MgZr2Ir3 (P4/mmm), Pt substituting for Ir (next to 6 Ir, 4 Mg and 4 Zr), 1 in 12 / HSE06 / substitution energy: -0.2 eV
SrBi2O6 (P-31m, No. 162), P-on-O substitution (PO), 1 in 18 / HSE06 (remark: doubtful: it includes the strain energy of another functional's geometry) / substitution energy: 2.1 eV
IrSn (P-3m1, No. 164), Fe-on-Sn substitution (FeSn), 1 in 18 / r2SCAN+rVV10 (remark: doubtful) / substitution energy: 2.0 eV
InGaAsSb (P3m1), Cd substituting for In, 1 in 9 / PBEsol / substitution energy: 0.5 eV
In6Al7 (R-3m), Pb substituting for In (16-fold site), 1 in 24 / optB88-vdW (remark: doubtful: it includes the strain energy of another functional's geometry) / substitution energy: 0.1 eV
Ti6MoCo5 (Immm, No. 71), Nb-on-Ti substitution (NbTi) (8-fold site), 1 in 12 / PBEsol / substitution energy: 0.8 eV
gamma′-TiCo3, Ir-on-Co substitution (IrCo), 1 in 24 / PBEsol / substitution energy: -0.6 eV
CsLiHgTe2 (I-4m2), Na substituting for Li, 1 in 5 / PET-OMat-S (machine-learned potential) / substitution energy: 0.2 eV
Ca2PdZn4Si3 (P-4m2), In substituting for Zn (site 1 of 3), 1 in 12 / PBEsol (remark: doubtful: it relaxed to a cell whose proportions differ from the given one's by over 8%) / substitution energy: 0.8 eV
La3TiSb5 (P63/mcm), Zr substituting for Ti, 1 in 4 / HSE06 / substitution energy: -0.6 eV
RbZnP (P-6m2, No. 187), Te-on-P substitution (TeP), 1 in 12 / r2SCAN (remark: doubtful) / substitution energy: 0.2 eV
NbW2Mo (F-43m, No. 216), Ti-on-W substitution (TiW) (next to 4 Mo and 4 W), 1 in 16 / r2SCAN / substitution energy: 0.0 eV
Mg2GeSiN4 (Pmn2_1, No. 31), Fe-on-Si substitution (FeSi), 1 in 4 / r2SCAN / substitution energy: 4.5 eV
Cu2Sb-type manganese aluminum germanide, Li-on-Ge substitution (LiGe), 1 in 8 / PBEsol / substitution energy: 1.3 eV
Th3P4-type Pa3As4, Sb-on-As substitution (SbAs), 1 in 16 / PET-OMat-S (machine-learned potential) / substitution energy: 1.1 eV
Ti2SiMoC4 (P3m1), B substituting for C (next to 1 Si and 3 Ti), 1 in 16 / SevenNet-l3i5 (machine-learned potential) / substitution energy: 1.6 eV
4Hc-tantalum(IV) selenide, Sn-on-Ta substitution (SnTa) (site 1 of 2), 1 in 12 / BEEF-vdW (remark: doubtful: it includes the strain energy of another functional's geometry) / substitution energy: 3.2 eV
CaGe2O5 (P-1, No. 2), Pt-on-Ca substitution (PtCa), 1 in 4 / PBEsol / substitution energy: 8.4 eV
Ca3Au4 (R-3, No. 148), Ga-on-Au substitution (GaAu) (site 1 of 3), 1 in 16 / HSE06 / substitution energy: 0.9 eV
ZrTiSn (P4/nmm, No. 129), Ta-on-Zr substitution (TaZr), 1 in 8 / PBEsol / substitution energy: 1.4 eV
ilmenite-type zinc tin trioxide (R-3, No. 148), Fe-on-Zn substitution (FeZn), 1 in 8 / HSE06 (remark: doubtful: it includes the strain energy of another functional's geometry) / substitution energy: -0.3 eV
K2N2O5 (P1, No. 1), Se-on-O substitution (SeO) (site 2 of 5), 1 in 20 / HSE06 / substitution energy: 2.4 eV
ScNi2Al (Fm-3m), Zn substituting for Ni, 1 in 16 / LDA (remark: doubtful: it includes the strain energy of another functional's geometry) / substitution energy: 0.6 eV
benitoite-type BaSi4O9, Ir-on-Si substitution (IrSi) (4-fold site), 1 in 8 / LDA (remark: doubtful: it includes the strain energy of another functional's geometry) / substitution energy: 9.1 eV